| Compound | Symmetry | Theory | Result |
|---|---|---|---|
| Am2TiO4 | I4/mmm | r2SCAN+U | formation energy -3.22 eV/atom |
| monoclinic CeI₂Br | No. 11 | r2SCAN+U | net magnetic moment 0.25 μB/atom |
| triclinic V₂O₃F₃ | No. 1 | HSE06 | computed least direct gap 3.02 eV |
| monoclinic FrIBr₆ | No. 12 | r2SCAN+rVV10 | energy above hull 57 meV/atom; density 4.37 g/cm³; formation energy with spin-orbit coupling -0.510 eV/atom |
| BaCoNb2O8 | P-1 | r2SCAN+U shifted to the HSE06 gap | refractive index at 589 nm (at 20° from a) 2.12; refractive index at 589 nm (at 21° from c) 2.23; refractive index at 589 nm (at 31° from b) 2.40 |
| Ba2HI2Cl | P-4m2 | r2SCAN+rVV10 | field gradient Vzz (Ba) 3.14 ×10²¹ V/m²; field gradient's asymmetry (Ba) 1; quadrupole coupling size (Ba) 17.9 MHz; highest NQR line (Ba) 10.3 MHz; field gradient Vzz (H) 0.00 ×10²¹ V/m²; field gradient Vzz (I) -4.95 ×10²¹ V/m² |
| trigonal Ba₃TeSe₂ | No. 164 | r2SCAN+rVV10 | mean Bader basin volume (Ba) 29.0 Å³; mean Bader basin volume (Te) 53.6 Å³; mean Bader basin volume (Se) 44.7 Å³ |
| tetragonal lanthanum cobalt nickel antimonide La₂CoNi₃Sb₄ | No. 115 | r2SCAN | mean Bader charge (La) 1.53 e; mean Bader charge (Co) -0.15 e; mean Bader charge (Ni) -0.42 e; mean Bader charge (Sb) -0.41 e |